DFT results

orthorhombic Al1 In1 O4 Zn1 (space group No. 74) / r²SCAN / formation energy -2.25 eV/atom
Cd3MgO4 (space group Pmmm) / HSE / calculated band gap 1.26 eV
monoclinic C1 Ge3 Pb2 (space group No. 8) / PET-OMAD-S (machine-learned potential) / bulk modulus 57 GPa
Ca2Al3 (space group Fdd2) / r²SCAN / volume 24.5 Å³/atom